Simulation summary

| Compound | System | Method | Remark | Relative stability of substitutional Re (energy above the lowest-energy Re state there) [eV] | Excess energy of the Re_Mo–V_Mo defect complex over the most favorable Re state there [eV] | Relative energy of the Re interstitial or interstitialcy, referenced to the most stable Re state there [eV] |
|---|---|---|---|---|---|---|
| Re diffusion along the coincidence-site-lattice interface between Mo(110) and Ti-terminated TiN(111) | 14:13 supercell match, relative rotation 0.8°, with the strain (0.2% and -2.7%) applied to TiN | RPBE | the same calculation in r2SCAN missed its lab check; an idealized interface | 0.00 | 2.52 | 4.51 |